Calculated properties

Compound, Symmetry, Theory, Shear elastic modulus [GPa], Young's modulus E [GPa]
Mo₅Si₂As, I4/mcm, r²SCAN, 87, 232